First-principles data

Compound  Space group  Case  Method  Remark  Result
CoCuInBi  Pmc21  (010) surface, 16.4 Å film  DFT-PBEsol  -  E$_{surf}$ 0.59 J m⁻²
HfAs (hafnium arsenide)  Cmcm, no. 63  (010) surface plane, film thickness 9.7 Å  DFT-HSE06  -  computed bandgap 0.00 eV
Zn2ZrF8  C2/m  (110) surface, 11.2 Å film  DFT-r2SCAN  -  CBM depth below vacuum 3.79 eV
Sr8Pd5Au  I-4  -  DFT (LDA)  -  near-Fermi-level density of states (DOS, window half-width ≈ 0.4 eV) 0.440 states/eV per atom
Ta$_4$Mn intermetallic  I4/m, no. 87  (110) surface plane, film thickness 10.2 Å  DFT-PBEsol  -  near-Fermi-level density of states (DOS, window half-width ≈ 0.2 eV) 0.916 states/eV per atom
Ti$_5$MoMn$_6$ intermetallic  -  film, in (001) orientation,, ≈12-Å-thick layer, film plane {110} in the underlying cubic frame, outermost Ti exchanged for Zr  DFT-r2SCAN  doubtful  near-Fermi-level density of states (DOS, window half-width ≈ 0.2 eV) 0.576 states/eV per atom; spin polarization near the Fermi level -44.85 %; largest local spin magnetic moment μ$_{spin}$ 2.879 Bohr magnetons
Mg$_7$Al intermetallic  I4/mmm, no. 139  -  DFT-PBEsol  doubtful  near-Fermi-level density of states (DOS, window half-width ≈ 0.4 eV) 0.451 states/eV per atom
FeSi  Pm-3m  -  DFT-HSE06  -  near-Fermi-level density of states (DOS, window half-width ≈ 0.4 eV) 0.098 states/eV per atom
Cu2ZnSiSTe3  Cm  Se substituting for Te (site 1 of 2), 1 in 12  DFT-HSE06  -  substitution energy E$_{sub}$ -0.33 eV
Ga$_2$AlAs$_3$ (gallium aluminum arsenide)  Cc, no. 9  (010) surface plane, film thickness 10.4 Å  DFT-HSE06  -  valence band maximum below the vacuum level 5.48 eV
In$_2$Au$_4$SbBi  I4/mmm, no. 139  neutral indium vacancy defect (Vac$_{\mathrm{In}}$), 32-atom host supercell, chemical potentials taken from the elemental phases  PET-MAD-S 1.6 (machine-learned potential)  -  formation enthalpy 0.99 eV
Mg$_3$BN$_3$  P4/mmm, no. 123  silicon-on-nitrogen substitution (Si$_{\mathrm{N}}$) (6-fold site), substitution level 1/24  PBEsol+SOC  doubtful: the moment doesn't fit the electron count, so bands are partly filled on this k-mesh  total spin magnetic moment of the cell 1.223 Bohr magnetons; largest local spin magnetic moment μ$_{spin}$ 0.222 Bohr magnetons; maximum on-site orbital magnetic moment (absolute value) 0.006 Bohr magnetons
Ca$_4$Ga$_2$Al intermetallic  R-3m, no. 166  (10-11) surface plane, film thickness 13.1 Å  DFT-r2SCAN  -  near-Fermi-level density of states (DOS, window half-width ≈ 0.2 eV) 0.853 states/eV per atom
MgBe$_2$S$_3$ (magnesium beryllium sulfide)  Cc, no. 9  -  GW (G₀W₀@PBEsol)  -  computed minimum direct band gap 4.472 eV
La$_2$CuZnSi$_2$ (lanthanum copper zinc silicide)  P-6m2, no. 187  neutral lanthanum vacancy defect (Vac$_{\mathrm{La}}$), 24-atom host supercell, chemical potentials taken from the elemental phases  r2SCAN+SOC  -  formation enthalpy 4.09 eV
V3Sn  P4/mmm  -  DFT-HSE06  -  near-Fermi-level density of states (DOS, window half-width ≈ 0.4 eV) 0.669 states/eV per atom